## rock-salt CaO [Fm-3m], substitutional Co impurity at the Ca site (Co_Ca)
r²SCAN with HSE06 band edges results
number of unpaired electrons in the +3 charge state: 2

## hexagonal Zr2Ir3Ga [P63/mmc]
r2SCAN results
EFG V_zz (Ir): -21.9 ×10²¹ V/m²
Ir quadrupolar asymmetry parameter η_Q: 0.40

## PtS2 on MoO3
r²SCAN+rVV10 results
remark: unreliable, as it has next to no gap
d_interlayer: 2.869 angstrom
interface dipole Δ: -0.027 eV

## tetragonal HfPt5Al [P4/mmm]
r2SCAN results
EFG V_zz (Hf): -5.92 ×10²¹ V/m²
Hf quadrupolar coupling magnitude: 482 MHz
highest Hf NQR frequency: 103 MHz

## monoclinic Au2Se3 [C2/c]
r²SCAN+rVV10 results
EFG V_zz (Au): 22.7 ×10²¹ V/m²
Au quadrupolar asymmetry parameter η_Q: 0.37
Au quadrupolar coupling magnitude: 300 MHz
highest Au NQR frequency: 153 MHz

## tetragonal MnRhAu2 [P4/mmm]
r²SCAN + spin-orbit coupling results
magnetic anisotropy constant K: 0.059 MJ/m³
magneto-crystalline anisotropy energy E_MCA: 0.023 meV per magnetic atom

## CaFePoO6 [P-31c]
r²SCAN+U shifted to the HSE06 gap results
direct absorption onset at α = 10 μm⁻¹: 2.28 eV

## Ag2HgSiTe2Se2 [C2]
r²SCAN+rVV10 results
√⟨u²⟩ per Cartesian component for Ag at 298 K: 0.223 angstrom
√⟨u²⟩ per Cartesian component for Hg at 298 K: 0.208 angstrom
√⟨u²⟩ per Cartesian component for Si at 298 K: 0.116 angstrom
√⟨u²⟩ per Cartesian component for Te at 298 K: 0.155 angstrom
√⟨u²⟩ per Cartesian component for Se at 298 K: 0.144 angstrom